antiperovskite Na3OCl, +2% biaxial (001) strain at constant perpendicular cell length by HSE -> calculated band gap 3.62 eV
BaTe (space group Fm-3m), lattice fixed to that of BaSe by WC+SOC -> calculated band gap 0.84 eV
ordered Sn0.5Ge0.25Si0.25O2 (space group Pmmm), +1% biaxial strain parallel to (100) by r²SCAN -> calculated band gap 1.97 eV
YAgSTe (space group Pmm2), -2% biaxial strain parallel to (001) by PBE0@PBE -> calculated band gap 1.61 eV